DFT results

When the initial uptake of (2,4-dimethylpentadienyl)(ethylcyclopentadienyl)ruthenium after the inhibitor butylphosphonic acid (100 Pa; a layer with a one-molecule gap in each cell wherever it stays, which leaves SiOCH with none) on adsorbate-free Ru(0001) against model SiOCH (methylated a-SiO2, 2.8 Si-bound CH3 and 1.4 OH per square nanometre) (precursor pressure of 10 Pa) is calculated with transition-state theory on optB88-vdW//r²SCAN+rVV10 (no better than guessing on published processes) (remark: r2SCAN+rVV10 missed its lab check on sticking probabilities; first steps on ideal surfaces, not a film's selectivity; one patch of a glass that a learned potential made; the limits are for a further step that takes 1 s or no time; the slab may have a lower form; this approach missed its lab check on selectivity; uptake on Ru(0001) is rough; uptake on SiOCH may be too low), the lower limit of log10 of the uptake-rate ratio Ru(0001)/SiOCH at 150 °C is -24.7 and the log10(uptake rate on Ru(0001) / uptake rate on SiOCH) at 150 °C, upper limit is -23.2.